Calculated properties

| compound | space group | system | method | remark | surface energy [J/m²] |
|---|---|---|---|---|---|
| Pt2B | P-3m1 | (11-22) surface | vdW-DF-cx | - | 1.7 |
| CsCl-type TiRu | - | (211) face | r²SCAN | - | 3.0 |
| monoclinic Cu2BeSiTe4 | Pc | (100) face | r²SCAN | may be polar | 0.4 |
| cubic YPt4Zn | F-43m | (211) face | GGA-PBEsol | - | 1.7 |